Simulation summary

According to PBEsol, H GB diffusion in fcc Ir (along the Σ3(111)[1-10] STGB) (remark: the same calculation in r2SCAN missed its lab check) has an energy of the segregated solute minus that at its most stable site in bulk Ir of 0.00 eV.